DFT results

Formula & Space group & Functional & Result \\
\hline
potassium tetrachloroplumbate(II) & Pbam & r2SCAN+rVV10 & average atomic basin volume of potassium from Bader analysis 20.9 Å^3; average atomic basin volume of lead from Bader analysis 24.4 Å^3; average atomic basin volume of chlorine from Bader analysis 34.7 Å^3 \\
ZnAl$_2$Se$_4$O$_{12}$ & Pc & r2SCAN meta-GGA & average atomic basin volume of zinc from Bader analysis 10.7 Å^3; average atomic basin volume of aluminum from Bader analysis 3.3 Å^3; average atomic basin volume of selenium from Bader analysis 14.7 Å^3; average atomic basin volume of oxygen from Bader analysis 14.3 Å^3 \\
Ni$_8$P$_2$S & C2/m & r2SCAN meta-GGA & average atomic basin volume of nickel from Bader analysis 10.3 Å^3; average atomic basin volume of phosphorus from Bader analysis 12.0 Å^3; average atomic basin volume of sulfur from Bader analysis 13.9 Å^3 \\
Rh$_3$CaC & Pm-3m & r2SCAN meta-GGA & average atomic basin volume of calcium from Bader analysis 11.2 Å^3; average atomic basin volume of rhodium from Bader analysis 17.2 Å^3; average atomic basin volume of carbon from Bader analysis 7.7 Å^3 \\
WTl$_2$NaF$_6$ & C2/m & r2SCAN+U & average atomic basin volume of sodium from Bader analysis 7.5 Å^3; average atomic basin volume of thallium from Bader analysis 27.2 Å^3; average atomic basin volume of tungsten from Bader analysis 13.1 Å^3; average atomic basin volume of fluorine from Bader analysis 14.3 Å^3 \\
In$_{12}$TiLa$_3$ & P4/mmm & r2SCAN meta-GGA & average atomic basin volume of lanthanum from Bader analysis 23.6 Å^3; average atomic basin volume of titanium from Bader analysis 15.0 Å^3; average atomic basin volume of indium from Bader analysis 27.1 Å^3 \\
Cd$_3$Ba$_4$Li$_2$P$_6$ & Cmcm & r2SCAN+rVV10 & average atomic basin volume of lithium from Bader analysis 3.8 Å^3; average atomic basin volume of barium from Bader analysis 26.6 Å^3; average atomic basin volume of cadmium from Bader analysis 22.4 Å^3; average atomic basin volume of phosphorus from Bader analysis 31.9 Å^3 \\
AgPt$_4$Ba$_2$Sb$_3$ & P-4m2 & r2SCAN meta-GGA & average atomic basin volume of barium from Bader analysis 25.0 Å^3; average atomic basin volume of platinum from Bader analysis 25.1 Å^3; average atomic basin volume of silver from Bader analysis 19.3 Å^3; average atomic basin volume of antimony from Bader analysis 22.7 Å^3 \\
GaIn$_2$Mg$_3$ & Cmmm & r2SCAN meta-GGA & average atomic basin volume of magnesium from Bader analysis 7.7 Å^3; average atomic basin volume of indium from Bader analysis 36.1 Å^3; average atomic basin volume of gallium from Bader analysis 32.7 Å^3 \\
Ba2SmSbO6 & Fm-3m & r2SCAN meta-GGA & average atomic basin volume of barium from Bader analysis 23.5 Å^3; average atomic basin volume of samarium from Bader analysis 14.4 Å^3; average atomic basin volume of antimony from Bader analysis 8.7 Å^3; average atomic basin volume of oxygen from Bader analysis 14.2 Å^3 \\
ZrHf$_2$N$_2$ & R-3m & r2SCAN meta-GGA & average atomic basin volume of hafnium from Bader analysis 17.2 Å^3; average atomic basin volume of zirconium from Bader analysis 11.4 Å^3; average atomic basin volume of nitrogen from Bader analysis 12.3 Å^3 \\
CuPtLa$_2$Si$_4$ & Amm2 & r2SCAN meta-GGA & average atomic basin volume of lanthanum from Bader analysis 21.2 Å^3; average atomic basin volume of platinum from Bader analysis 24.1 Å^3; average atomic basin volume of copper from Bader analysis 15.0 Å^3; average atomic basin volume of silicon from Bader analysis 18.1 Å^3 \\